Calculated properties

formula & case & functional & intrinsic atomic orbital charge on the most positive H [e] \\
\hline
[WO(HO2)(H2O2)(O2)(OH)](aq) & roughly pentagonal bipyramidal, singlet, ligand bound by 3 O and 2 OH, protonated at O and coordinated O ×2; ligand, in any protonation state: peroxide & ωB97M-V/SMD//B3LYP-D4 with no outer waters & 0.450 \\